According to MEAM (force field), L10 titanium aluminide has a volume of 17 Å³ per atom. At the PBE+U level, Gd3CoGe2 (Pnma) shows a volume of 23 Å³ per atom. According to DFT-PBE, trigonal PdAu₆CuIn₂ (P3m1, #156) has a volume of 20 Å³ per atom. At the DFT-PBE level, orthorhombic Ta₇TiC₈ (Pmmm, #47) ((001) biaxial strain, ε = -0.8%) shows a volume of 11 Å³ per atom.